Simulation summary

According to HSE, the neutral Na vacancy (VNa) (site 2 of 2) in sodium gold germanide (NaAuGe) in Imm2 (24-atom supercell) has a density of states within about 0.4 eV of the Fermi level of 0.287 states/eV per atom.

At the HSE level, the (11-20) surface of LiSnBr3 in R3c (10.8 Å film) shows a calculated smallest direct gap of 3.511 eV.

At the SOGGA level, the (100) surface of Y4SiAs2Se in I-4m2 (5.7 Å film) shows a density of states within about 0.2 eV of the Fermi level of 0.089 states/eV per atom.

At the MVS level, the CsCl-type CoZr(110) surface (13.3 Å thin film) (remark: not the ground state) shows a net magnetic moment of 0.30 μB/atom.

According to r²SCAN+SOC, a (110)-oriented surface of Sc₃Zn₂Ga intermetallic in P4/mmm (9.3 Å thin film) has a work function of 3.98 eV.

At the r²SCAN+rVV10 level, a neutral Se vacancy (site 2 of 5) in W3MoSe5Te3 in P1 (24-atom cell, from the pure elements) shows a formation energy of 3.42 eV.

At the r²SCAN+rVV10 level, a neutral Zn-on-Y antisite in YNi2Zn3 in P6/mmm (36-atom cell) shows a density of states within about 0.4 eV of the Fermi level of 0.577 states/eV per atom.

According to HSE, the (100) surface of Ba2Sr6Ca in C2/m (12.5 Å film) (remark: doubtful) has a density of states within about 0.2 eV of the Fermi level of 1.208 states/eV per atom.

According to HSE, the neutral Sn vacancy (VSn) in Sr₄Sn₂Bi₅ intermetallic in P-1 (33-atom supercell) has a density of states within about 0.4 eV of the Fermi level of 0.387 states/eV per atom.

At the HSE level, a (100)-oriented surface of Mg₃ZnGa₄ intermetallic in Immm (7.5 Å thin film) (remark: doubtful: it includes the strain energy of another functional's geometry) shows a surface energy of 0.65 J/m2.

At the rVV10 level, titanium manganese telluride (Ti₂MnTe₆) in C2/m shows a net magnetic moment of 0.34 μB/atom.

According to HSE, a (111)-oriented surface of nickel zinc carbide (Ni₆Zn₂C) in Fm-3m (8.3 Å thin film) has a calculated band gap of 0.00 eV.

At the r²SCAN level, the neutral Pt vacancy (VPt) in PtCu₂Al intermetallic in I-4m2 (32-atom supercell) shows a density of states within about 0.4 eV of the Fermi level of 0.332 states/eV per atom.

According to EAM (force field), W₂Al intermetallic in P-3m1 has a lowest optical phonon at the zone centre (negative if imaginary) of 118.5 cm⁻¹.

According to r²SCAN+SOC, the (100) surface of Ba2CuN2 in I4/mmm (6.0 Å film) has a surface energy of 0.96 J/m2.

At the SCAN+rVV10 level, As replacing Ge (AsGe) in GeSb₄Se₄ in P-3m1 (1/4 substitution) (remark: doubtful) shows a substitution energy of 1.01 eV.

According to GGA-PBEsol, a neutral Zn-on-Cd antisite (ZnCd) in cadmium zinc selenide (Cd₃ZnSe₄) in P-43m (32-atom supercell) has a calculated widest gap near the Fermi level of 0.605 eV and a calculated gap between filled and empty levels of 0.605 eV.

According to OFR2, sodium lithium oxide (NaLi₅O₆) in R32 has a formation energy of -1.34 eV/atom.

According to PBEsol+D3, the Ga₄InPAs₄(010) surface in Imm2 (6.0 Å thin film) has an ionization energy of 4.93 eV.

At the HSE03+SOC level, a (001)-oriented surface of calcium silver fluoride (Ca₃Ag₂F₈) in P2/m (9.6 Å thin film) shows a calculated smallest direct gap of 4.144 eV.

According to r²SCAN, the columbite TiO₂(110) surface (7.0 Å thin film) has an electron affinity of 4.53 eV. Measurements on TiO2 (phase not stated) find an electron affinity of 4.8 eV (single crystal, (110) face, derived from measured work function minus bulk Fermi level depth, UPS and conductivity).

According to vdW-DF-C09, a (100)-oriented surface of titanium manganese oxide (TiMnO₄) in I-4m2 (3.7 Å thin film) has a largest spin moment on one atom of 2.551 μB.

At the PET-OMat-S (machine-learned potential) level, cesium rubidium selenide (Cs₃RbSe₁₂) in P1 shows a transverse speed of sound in a polycrystal of 0.924 km/s and an elastic Debye temperature of 91.47 K.

According to DFT-LDA, Mo2S3Te in Pmc21 (remark: doubtful) has a mean electron effective mass of 0.62 m_e.

At the LAK level, Al₄Cu₄Pd₄Ti₂ZrHf in I-42m shows a density of states within about 0.4 eV of the Fermi level of 0.406 states/eV per atom.

At the r²SCAN level, the neutral Cd vacancy (VCd) in Ga₂CdSiO₆ in P-3m1 (40-atom supercell) shows a net spin moment of the cell of 2 μB and a largest spin moment on one atom of 0.255 μB.

At the r²SCAN level, LaY2Li2Ag in I4mm shows a volume of 26.1 Å³/atom.

According to mBEEF, Fe₂As₂TeSe in P-1 (remark: doubtful: it includes the strain energy of another functional's geometry) has an energy of mixing from FeAsTe and FeAsSe in the P21/c structure of 19.12 meV/atom.

At the r²SCAN+SOC level, the (11-20) surface of HfZr2TiN4 in P3m1 (6.2 Å film) shows a density of states within about 0.2 eV of the Fermi level of 0.519 states/eV per atom.

At the GGA-PBEsol level, NiAs-type NiTe in P63/mmc shows a calculated band gap of 0.00 eV.

At the r²SCAN+rVV10 level, a (110)-oriented surface of calcium yttrium selenide (CaY₂Se₄) in Imma (14.5 Å thin film) shows a calculated band gap of 1.85 eV.

According to r²SCAN, the (110) surface of Pd2Ag2Al in I4/mmm (6.1 Å film) (remark: doubtful) has a density of states within about 0.2 eV of the Fermi level of 0.255 states/eV per atom.